Crystal & Symmetry & System & Theory & Remark & Result \\
\hline
NiSi (nickel monosilicide) & Pnma & vacancy-assisted Pt migration, Pt_Si + V_Si start, lowest-energy pair with Pt on the Ni site, axes b < a < c, rich limits from the elemental phases or spontaneous vacancy formation, competing phases ignored & PBEsol on r2SCAN geometries & the same calculation in r2SCAN missed its lab check; may not be converged with the cell's size; diffusion in real samples may be far faster & Ni-rich activation energy for diffusion via equilibrium vacancies 1.96 eV; Si-rich activation energy for diffusion via equilibrium vacancies 3.14 eV \\
Ge(110) with H termination away from the reaction site & - & reaction CH3* + H* → CH4(g) (recombinative desorption) at two top atoms that face each other across a trough (Ge-CH3 and Sn-H), 1.36 nm² supercell & transition-state theory on HSE06-D3(BJ)//r2SCAN+rVV10 with a ωB97M-V cluster correction & r2SCAN+rVV10 missed its lab check on barriers & log10 of the rate coefficient in s⁻¹ for crossing the barrier from the path's starting point at 300 °C -9.0; log10 of the rate coefficient in s⁻¹ for crossing the barrier from the path's starting point at 400 °C -5.7; log10 of the rate coefficient in s⁻¹ for crossing the barrier from the path's starting point at 500 °C -3.3 \\
transition structure for formation of WO(CH$_{3}$)$_{4}$ and Al(CH$_{3}$)$_{2}$Cl via gas-phase ligand exchange of WO(CH$_{3}$)$_{3}$Cl with Al(CH$_{3}$)$_{3}$ & - & singlet reaction channel & ωB97X-D3(BJ) & - & incipient Al–Cl bond distance 3.31 Å; Mayer bond order (MBO) of the Al–Cl bond being formed 0.05 \\
hydroxylated β-Ga2O3(010), with 5.8 terminal OH and 5.8 bridging OH per nm² & - & C atom (in C5H7O2; bonded to 3 H and C; 1.5 Å above the adsorbate-free surface's top heavy atom) of reacted acetylacetone (enol) (split into C5H7O2 (on Ga) and H (on O)), coverage 0.73 per nm² & HSE06 ΔSCF on r2SCAN+rVV10 geometries & its lab check passed, but had no case like this; other products may be lower & C 1s core-level binding energy (CLBE, from the surface's pre-adsorption vacuum level, aligned to one measured peak) 289.99 eV \\
InGaZnO$_{4}$ (IGZO) & P2/m & defect pair of an In-site vacancy and antisite Ga on the Zn sublattice, ordered cation arrangement, at the In site with 6 O nearest neighbours, mean distance 2.19 Å, net magnetization 1 μB in charge state -1 and 0 μB in charge state -2 & HISS & such values missed their lab check & relaxation energy in charge state -1, from the equilibrium geometry of charge state -2 1.27 eV; Huang–Rhys factor in charge state -1, starting from the geometry of charge state -2 40; effective vibrational quantum ħΩ at charge -1 along the generalized coordinate Q between charge states -1 and -2 28 meV; relaxation energy in charge state -2, from the equilibrium geometry of charge state -1 1.38 eV; Huang–Rhys factor in charge state -2, starting from the geometry of charge state -1 37; effective vibrational quantum ħΩ at charge -2 along the generalized coordinate Q between charge states -1 and -2 33 meV \\
monoclinic hafnium oxide & P2$_{1}$/c & defect pair of a Zr substitutional on Hf and a C substitutional on O, charge +1, spin 1/2, on the O site with 3 Hf at a mean 2.08 Å, about C1 symmetry, nucleus: O with 1 C at 1.45 Å, 2 Hf at 2.21 Å and 1 Zr at 2.22 Å, 1.45 Å from the atom with the most spin & HSE06 & - & oxygen-17 hyperfine interaction tensor eigenvalue closest to zero -0.07 MHz; ¹⁷O principal hyperfine coupling constant (middle by magnitude) 1.72 MHz; largest-magnitude principal value of the ¹⁷O hyperfine tensor -35.2 MHz; core-polarization contribution to the ¹⁷O isotropic hyperfine coupling constant 8.61 MHz \\
Si(100)-(2×1):Cl (one Cl per dimer atom) after exchange of 6.8 Cl per nm² for F & - & one impact of a neutral 25 eV Ar atom, along the normal, straight-in line passing 1.31 Å from Si (z = −2.5 Å) and 0.63 Å from Si (z = −3.8 Å), z from the top, slab at 0 K, depth convention positive below the host's highest atom & r2SCAN molecular dynamics & one trajectory, not a mean & total kinetic energy of the slab atoms after 1.2 fs 0.00 eV; total kinetic energy of the slab atoms after 7.1 fs 0.00 eV; total kinetic energy of the slab atoms after 13 fs 0.01 eV; total kinetic energy of the slab atoms after 19 fs 0.10 eV; total kinetic energy of the slab atoms after 25 fs 0.41 eV; total kinetic energy of the slab atoms after 31.2 fs 0.75 eV \\
amorphous ternary oxide containing gallium and zinc in a mole ratio of 5 to 1 & - & O atom (neighbours Ga at 1.77 Å (which has 4 O), Ga at 1.79 Å (5 O)), quenched, defect-free, sample ID 1, 1 eV broadening applied, energy calibrant: measured ZnO peak & r2SCAN with a full core hole & not checked against measurements; a learned potential made the glass & O K-edge σ$_{abs}$ at peak 1 of 2 0.89 Mb; O K-edge XAS intensity at the top of peak 2 of 2 (as a cross section) 0.84 Mb \\
HfZrO4 & Pc & Al on Hf's site next to W on Hf's site, polar orthorhombic phase, Hf and Zr in alternate (001) planes, charge -2, spin 3/2, about C1 symmetry, nucleus: Hf with 7 O at 2.03 to 2.27 Å, 3.41 Å from the atom with the most spin & PBEsol on HSE06 geometries & hardly checked against measurements for such a metal; the isotropic part lacks core polarization & isotropic component of the ¹⁷⁷Hf hyperfine tensor 6.50 MHz; axial part (A∥ − A$_{iso}$)/2 of the ¹⁷⁷Hf hyperfine tensor 0.22 MHz \\
reaction Rh(hfac)(CO)2* → Rh(hfac)(CO)* + CO* on Rh(111) precovered with 0.6 hfac per nm² & - & 1.57 nm² cell, hfac: hexafluoroacetylacetonate & harmonic transition-state theory on RPBE//rev-vdW-DF2 & may be too fast, as any rise to the separated fragments isn't counted & log10(k$_{f}$/s⁻¹) at 200 °C 12.7; log10(k$_{f}$/s⁻¹) at 300 °C 12.9; log10(k$_{f}$/s⁻¹) at 400 °C 13.0; log10 γ (reaction probability per gas-phase collision with the surface, no blocking by the layer, 300 °C) -7.4 \\
4H-silicon carbide & - & defect pair of a P substitutional on Si and a P substitutional on C, at the h site of C and the k site of Si, spin moment 0 μB in charge state +2 and 1 μB in charge state +1 & r²SCAN & one charge is never the lowest (negative U); the pair isn't bound at some charges; such barriers missed their lab check, and real ones can be far lower & classical thermal barrier for hole capture from the 1D configuration-coordinate model, starting charge state +1 0.54 eV \\
zincblende gallium arsenide & F$\bar{4}$3m & defect pair of a Cu substitutional on Ga and a B substitutional on Ga, charge 0, atom: As with 1 B at 2.13 Å, 1 Cu at 2.40 Å and 2 Ga at 2.48 to 2.52 Å, 2.1 Å from the defect & r2SCAN ΔSCF & such values missed their lab check; the ground state's spin is unsure; one k-point can split like atoms by about 0.3 eV & initial-state contribution to the As 3d core-level shift relative to the perfect crystal 0.03 eV \\